DFT results

| Crystal | Case | Functional | Remark | Transition-state energy relative to that on the clean surface, both referenced to the gas phase [eV] |
|---|---|---|---|---|
| Ir(acac)3* -> Ir(CH₃C(O)CC(CH₃)O)(acac)2* + H* on Ir(211), B precoverage 2.2 per nm² | 1.82 nm² cell, acac: acetylacetonate | RPBE//rev-vdW-DF2 | the clean surface was searched harder than the layer | -0.38 |
| CH₃CH(CH₃)OH(ad) → CH₃CH(CH₃)O(ad) + H(ad) on Cp/Rh(111) (Cp precoverage 1.9 × 10¹⁴ cm⁻²) | supercell area of 1.57 nm² | r2SCAN+rVV10//rev-vdW-DF2 | the same calculation in rev-vdW-DF2 missed its lab check on clean surfaces' barriers; the slab's lower magnetic state isn't used; the clean surface's cell may differ in width | -0.07 |
| reaction Ru(hfac)2(CO)2* → Ru(hfac)(CO)2* + hfac* on Ru(0001) precovered with 5.0 O per nm² | 1.59 nm² cell, hfac: hexafluoroacetylacetonate | optB88-vdW//rev-vdW-DF2 | the same calculation in rev-vdW-DF2 missed its lab check on clean surfaces' barriers; the barrier may be too high, as the path starts above the reactants' lowest state; the clean surface was searched harder than the layer; DFT didn't follow the whole path; the clean surface's value is doubtful; it binds differently on the clean surface | 1.12 |
| the reaction HCOOH* → HCOO* + H* on Mo(110) precovered with 2.3 (EtCp) per nm² | 1.75 nm² cell | optB88-vdW//rev-vdW-DF2 | the same calculation in rev-vdW-DF2 missed its lab check on clean surfaces' barriers; the clean surface's cell may differ in width | -0.05 |